Simulation summary

## Al2Si2O7(010) surface (P2_1/c, no. 14), t_film = 4.7 Å
PBEsol+D3(BJ) results
valence band maximum below the vacuum level: 7.36 eV

## indium(III) antimonide-IV(110) surface (Cmcm, no. 63), t_film = 13.0 Å
HSE06 results
calculated VBM–CBM gap: 0.00 eV
measured: bulk InSb (zincblende, F-43m): band gap = 0.18 eV (298 K)

## Sn2Sr6O (P2_1/c, no. 14), neutral Va_Sn, 36-site supercell, all Δμ = 0 relative to the elemental phases
PBEsol results
remark: doubtful
defect formation enthalpy ΔHf: 3.30 eV

## IrIBr2 (C2)
rVV10 results
harmonic mean of the directional hole effective masses: 1.974 m₀
shear modulus (VRH average): 11.79 GPa
E_VRH: 30.59 GPa
maximum phonon frequency at Γ (simulation cell): 197.5 1/cm
mixing enthalpy with respect to C2/m IrI3 and C2/m IrBr3: 9.195 meV per atom
νH: 0.298